[HSE06@PBE] GaAlSb2 [Pmc21]: calculated band gap = 0.95 eV
[PBE0] HfZr3O8 [I-42m]: calculated band gap = 6.57 eV
[r²SCAN] Ge6O [P-31c]: calculated band gap = 0.00 eV
[PBE0@PBE] lithium hexafluoroarsenate(V) [R-3, rhombohedral], uniaxial strain ε = -1% along [11-20]: calculated band gap = 8.38 eV
[LDA (VWN)] Ti2CNb [R-3m], at 2 GPa: calculated band gap = 0.00 eV
[mBJ] Ga2Al2SbPAs2 [Aem2]: calculated band gap = 1.43 eV
[GGA-PBE] Au2Zr [I4/mmm, tetragonal], keeping the TiAu2 lattice: calculated band gap = 0.00 eV
[LDA] dibismuth triselenide [Pnma, orthorhombic], P = 6 GPa: calculated band gap = 0.60 eV [measured: Bi2Se3 (tetradymite, R-3m) at ambient pressure: band gap 0.27 eV (298 K)]
[HSE] Cl12Cs4GeHf [R-3m, rhombohedral]: calculated band gap = 3.96 eV
[HSE] HfO4Sn [R-3m, rhombohedral]: calculated band gap = 3.79 eV
[PBE0@PBE] LiNbO3-type magnesium metastannate, uniaxially strained by -3% along [0001], zero transverse strain: calculated band gap = 4.93 eV [measured: MgSnO3 (phase not stated): optical gap 3.38 eV (film, direct allowed, spray-deposited from 1:1 Mg:Sn solution, annealed at 500 C, Tauc plot)]
[r²SCAN] ordered W0.75Mo0.25O3 [P4, tetragonal]: calculated band gap = 1.01 eV
[HSE] Al2InO6Sc [R3, rhombohedral]: calculated band gap = 5.24 eV
[rSCAN] matlockite-type BaFCl [P4/nmm], at 1 GPa: calculated band gap = 5.93 eV
[rSCAN] ordered Ba0.5Sr0.5Zr0.5Ti0.5O3 [Pmm2, orthorhombic], (001) biaxial strain, ε = +1.5%: calculated band gap = 2.67 eV
[LDA (VWN)] Al5Ir [C2/m, monoclinic]: calculated band gap = 0.00 eV